| formula | case | method | remark | result |
|---|---|---|---|---|
| gas-phase dissociation BBr3(thf)⁺ → BBr2(thf) + Br⁺ | thf: tetrahydrofuran | ωB97M-V//ωB97X-D3(BJ) | not checked against measurements | 0 K dissociation energy 7.05 eV |
| amorphous form of Ga₂O₃ | O atom (neighbours Ga at 1.84 Å (which has 5 O), Ga at 1.93 Å (6 O), Ga at 2.12 Å (5 O), Ga at 2.15 Å (5 O)), pristine, quenched model 1 | LAK ΔSCF on r²SCAN geometries | not checked against measurements; a learned potential made the glass | O 1s core-level binding energy shift relative to the O average in the defect-free film -0.24 eV |